{"formula": "sinoite (N2OSi2)", "case": "oxygen divacancy, charge -1, spin 1/2, about Cs symmetry, nucleus: Si with 3 N at 1.76 to 1.83 Å and 1 Si at 2.44 Å, with the most spin, mean of 2 alike", "xc": "DFT-HSE06", "net unpaired spin inside the atomic Voronoi polyhedron [electrons]": 0.170, "integrated p spin density inside the atomic PAW sphere [electrons]": 0.025, "d-orbital spin population in the atom's PAW sphere [electrons]": 0.019}
{"formula": "CCC(C)O(ads) → CCO(ads) + C2(ads) on Ru(10-11)", "xc": "rev-vdW-DF2", "remark": "this method missed its lab check", "activation energy (E_a) relative to the adsorbed reactant state [eV]": 0.67}
{"formula": "amorphous InGaZnO4", "case": "O atom (bonded to 2 In and 2 Zn; 3.16 Å from the defect) at an O vacancy holding one H (charge +1; as H on metal; the missing O was bonded to 1 In, 1 Ga and 1 Zn; nearest metals Zn at 2.0 Å, Ga at 2.0 Å, In at 2.5 Å, Ga at 2.7 Å and Ga at 3.1 Å)", "xc": "DFT-r2SCAN", "remark": "not checked against measurements; a learned potential made the glass; without the cell's charged background, about 0.2 eV higher per unit of positive charge; with the core hole its sign may differ", "O 1s binding energy shift without final-state effects, relative to the O average in the defect-free film [eV]": 0.49, "O 1s binding energy shift in the initial-state approximation, relative to the same atom without the defect [eV]": -0.01}
{"formula": "Mo substituted at the Nb position in non-crystalline NbN", "case": "mean value over the sites sampled", "xc": "PBEsol on r2SCAN geometries", "remark": "not checked against measurements; a learned potential made the glass; the electronic state varies in some hops; sites were chosen for an easy hop of the host's atom", "activation barrier for a jump into an adjacent vacant Nb site [eV]": 1.49, "Q − Q_self for the vacancy hop, with Nb as the self-diffusing atom (barrier difference less binding) [eV]": 0.08}
{"formula": "substrate-free Hf0.5Zr0.5O2 film 12 cation layers thick, cut parallel to the (101) plane of the non-polar Pbcn crystal", "case": "indexing cell: 4.9 × 5.7 × 5.2 Å, cation order: alternating Hf/Zr planes, adsorbates: none", "xc": "r2SCAN+rVV10", "remark": "not checked against measurements", "layer-averaged cation Bader charge (cation layer 1, numbered from the side with the higher vacuum level) [e]": 2.62, "layer-averaged cation Bader charge (cation layer 2, numbered from the side with the higher vacuum level) [e]": 2.63, "layer-averaged cation Bader charge (cation layer 3, numbered from the side with the higher vacuum level) [e]": 2.65, "layer-averaged cation Bader charge (cation layer 4, numbered from the side with the higher vacuum level) [e]": 2.68, "layer-averaged cation Bader charge (cation layer 5, numbered from the side with the higher vacuum level) [e]": 2.68, "layer-averaged cation Bader charge (cation layer 6, numbered from the side with the higher vacuum level) [e]": 2.68}
{"formula": "O substituting for Sn in free-standing monolayer SnO", "xc": "DFT-HSE06", "remark": "the same atoms are lower as another defect; such values missed their lab check", "transition level ε(2−/−) measured from the VBM [eV]": 2.00, "transition level ε(2−/−) measured down from the CBM [eV]": 1.99, "CTL (-1/-2) w.r.t. vacuum [eV]": -4.10}
{"formula": "Si(OEt)4 adsorbed on hydroxylated monoclinic HfO2(-111), with 2.3 terminal OH, 2.3 bridging OH and 2.3 H2O per nm²", "case": "coverage 0.76 per nm², intact", "xc": "r2SCAN+rVV10", "remark": "not checked against measurements", "adsorption energy (negative if bound) [eV]": -1.40}
{"formula": "(32-53) TB in h.c.p. Zr", "xc": "DFT-PBEsol", "remark": "the same calculation in r2SCAN missed its lab check; a lower structure may exist; may depend on the cell's size", "grain boundary energy per unit area [J/m²]": 0.575}
{"formula": "SiHMe3 adsorbed on hydroxylated anatase TiO2(001), with 4.7 terminal OH per nm²", "case": "not dissociated, surface concentration 0.78E14 cm-2", "xc": "r2SCAN+rVV10", "remark": "the real surface's reconstruction is left out", "net charge of the adsorbed species by Bader partitioning [e]": 0.03, "vacuum level shift upon adsorption [eV]": -0.27}
{"formula": "isolated slab with 8 metal-atom layers built from bulk ferroelectric Pca21 ZrO2 in the (101) orientation", "case": "bulk polarization along c, 1×2 supercell, OH⁻ on the positive termination and H⁺ on the negative one, each at a coverage of 3 per 74 Å² cell", "xc": "r2SCAN+rVV10", "remark": "not checked against measurements", "mean d(M–O_2c) at the P⁺ surface [Å]": 2.06, "average Bader charge of O_2c on the P+ surface [e]": -1.31, "mean d(M–O_3c) at the P⁺ surface [Å]": 2.18, "average Bader charge of O_3c on the P+ surface [e]": -1.32, "avg. OH–cation bond length (CN 2, positive polar face) [Å]": 2.26, "average Bader charge of OH coordinated to 2 cations on the positively polarized surface [e]": -0.72}
{"formula": "Si", "sg": "#227", "case": "Bi dopant on the Si lattice site at the Shockley partial with 30° between its line and Burgers vector, Burgers vector 1/6⟨112⟩, line along ⟨110⟩, glide plane (111), core structure: glide set, with its core atoms paired along the line, one defect per 15.4 Å of line", "xc": "HSE06 on r2SCAN geometries", "remark": "the same calculation in r2SCAN missed its lab check", "segregation energy to the dislocation for charge state +1, sign chosen so that positive means attraction [eV]": 0.32}
{"formula": "AlN", "case": "hydrogen in an interstitial position neighboring a substitutional oxygen impurity at the nitrogen site, charge-state-specific ground-state geometry", "xc": "DFT-r2SCAN", "remark": "the pair may not be bound; not checked against measurements", "V_rel (q = +2, E_F = VBM) [Å³]": 5.4, "relaxation volume for q = +2, E_F at the CBM [Å³]": 18.9, "rate of change of the formation energy with equibiaxial tensile strain in (001), charge +2, Fermi level at the top of the valence band [meV/%]": 88, "dE_f/dε for uniaxial stress ∥ [100] (ε > 0 in tension, q = +2, E_F = E_VBM, min. over orientations) [meV/%]": 25, "max. dE_f/dε over orientations (uniaxial stress ∥ [100], tensile ε > 0, q = +2, E_F = E_VBM) [meV/%]": 35}
{"formula": "gas-phase dissociation AlMe2(AsH3) → AlMe2 + AsH3", "xc": "B2GP-PLYP-D3(BJ)//ωB97X-D3(BJ)", "remark": "not checked against measurements", "BDE(0 K) [eV]": 0.31}
{"formula": "otherwise H-covered 4H-SiC(0001)", "case": "reaction NH2* → NH* + H* (decomposition of an adsorbed fragment; the group's H moves to a surface Si atom that is two bonds from its site) at two neighbouring top atoms (Si-NH2 and bare Si), 0.98 nm² cell", "xc": "r2SCAN+rVV10", "zero-point correction to the activation barrier [eV]": -0.17, "change in zero-point energy on reaction [eV]": -0.13}
{"formula": "the reaction CoCp(CO)2* + H* → Co(CO)2* + CpH* on Co/Si-terminated CoSi(100)", "xc": "harmonic transition-state theory on rev-vdW-DF2", "remark": "this method missed its lab check on barriers; only an estimate, as no saddle converged", "log₁₀(k_1/s⁻¹), forward step, per site with θ = 1 for each adsorbed reactant, T = 200 °C": 3.0, "log₁₀(k_1/s⁻¹), forward step, per site with θ = 1 for each adsorbed reactant, T = 300 °C": 5.0, "log₁₀(k_1/s⁻¹), forward step, per site with θ = 1 for each adsorbed reactant, T = 400 °C": 6.5, "log10 of the reverse rate coefficient in s⁻¹ per surface site at 300 °C, for unit coverages of the reacting species": 0.8}
{"formula": "amorphous mixed oxide of indium, gallium and zinc in the atomic proportions 3:1:2", "case": "O atom (bonded to 1 In, 1 Ga and 2 Zn; 3.82 Å from the defect) at interstitial H (charge +1; as a hydroxyl; nearest metals In at 2.5 Å, Zn at 2.5 Å, Zn at 2.5 Å, Ga at 2.7 Å and Ga at 3.0 Å)", "xc": "DFT-r2SCAN", "remark": "such values missed their lab check; a learned potential made the glass", "NQCC C_Q for ¹⁷O [MHz]": 2.82, "quadrupole asymmetry parameter η": 0.65}
{"formula": "clean cobalt (0001) surface", "case": "MoCl5 adsorbed on a full inhibitor layer of 3-hexyne (bound by hexyne → C6H9* + ½ H2; 3.4 per nm²), surface cell area 1.47 nm²", "xc": "transition-state theory on optB88-vdW//r2SCAN+rVV10", "remark": "not checked against measurements; each molecule is taken to wait as the bound ion; the adsorbed precursor is ionized, so this holds only at about one per cell; with estimated vibrations", "activation energy of non-dissociative desorption at 400 °C (Arrhenius) [eV]": 1.48, "base-10 logarithm of the rate constant for desorption of the intact molecule in s⁻¹ at 250 °C": 2.6, "base-10 logarithm of the rate constant for desorption of the intact molecule in s⁻¹ at 400 °C": 5.8, "base-10 logarithm of the rate constant for desorption of the intact molecule in s⁻¹ at 550 °C": 7.8}
{"formula": "single aluminum atom on the TiN(111) surface capped by a full NH monolayer at the lattice sites of the next nitrogen layer", "case": "non-reacted adsorption configuration", "xc": "r2SCAN+rVV10", "remark": "this method missed its lab check; an idealized termination", "atomic binding energy to the surface, referenced to the atom in vacuum (positive if bound) [eV]": 3.56}
{"formula": "single gas-phase pair of neutral Ti and Cs atoms", "case": "vs. E_cm, classical scattering on the repulsive part of V(r), lowest state found", "xc": "scalar-relativistic ωB97M-V", "remark": "not checked against measurements", "cross section for momentum transfer at an energy of 100 eV [Å²]": 4.92, "cross section for momentum transfer at an energy of 300 eV [Å²]": 2.96, "cross section for momentum transfer at an energy of 1000 eV [Å²]": 1.50, "cross section for momentum transfer at an energy of 3000 eV [Å²]": 0.765}
{"formula": "polar orthorhombic (Pca21) ZrO2 with Y on 12.5% of the cation sites and compensating vacancies on 3.12% of the O sites", "case": "(001)-oriented film at +2% biaxial strain, single Zr28Y4O62 special quasirandom structure", "xc": "r2SCAN+rVV10", "remark": "a more distorted form of the stress-free polar phase is lower", "average Bader charge of Y [e]": 2.26, "average Bader charge of Zr [e]": 2.68, "average Bader charge of O [e]": -1.36}
{"formula": "Σ41 (443)[1-10] symmetric tilt grain boundary in CsCl-type IrAl", "xc": "RPBE", "remark": "not checked against measurements; may depend on the cell's size", "work of separation [J/m²]": 3.06}
{"formula": "monolayer MoS2, with one top S in 16 missing", "case": "etch step SF6(g) → F (on 3 Mo) + SF5 (near the surface, with no covalent bond to it), where the SF5 is held as an anion (SF6 breaking its S-F bond), cell area 1.40 nm²", "xc": "transition-state theory on HSE06-D3(BJ)//r2SCAN+rVV10", "remark": "not checked against measurements", "base-10 logarithm of the reaction rate in s⁻¹ per unoccupied site, starting from the gaseous reactant at 1 Torr and 25 °C": -13.6, "base-10 logarithm of the reaction rate in s⁻¹ per unoccupied site, starting from the gaseous reactant at 1 Torr and 250 °C": -6.3, "base-10 logarithm of the reaction rate in s⁻¹ per unoccupied site, starting from the gaseous reactant at 1 Torr and 600 °C": -2.1, "base-10 logarithm of the first-order rate constant in s⁻¹ for reaction of the adsorbed reactant at 25 °C": -8.6, "base-10 logarithm of the first-order rate constant in s⁻¹ for reaction of the adsorbed reactant at 250 °C": 0.8, "base-10 logarithm of the first-order rate constant in s⁻¹ for reaction of the adsorbed reactant at 600 °C": 5.8}
{"formula": "BH2Cl(ads) → BHCl(ads) + H(ads) on the Mo(321) surface", "xc": "optB88-vdW//rev-vdW-DF2", "remark": "the same calculation in rev-vdW-DF2 missed its lab check; further bonds break past the saddle", "activation energy (E_a) relative to the adsorbed reactant state [eV]": 0.37, "transition-state energy relative to the gas-phase reactant [eV]": -2.17}
{"formula": "amorphous mixed oxide of indium, gallium and zinc in the atomic proportions 1:3:2", "case": "O atom (bonded to 1 Ga and 2 Zn; 2.44 Å from the defect) at interstitial H (charge -1; as H on metal; nearest metals Ga at 1.5 Å, Zn at 2.5 Å, In at 2.5 Å, Ga at 3.0 Å and Zn at 3.4 Å)", "xc": "LAK on r2SCAN geometries", "remark": "such values missed their lab check; a learned potential made the glass; usually not the lowest form at this charge", "NQCC C_Q for ¹⁷O [MHz]": 6.43}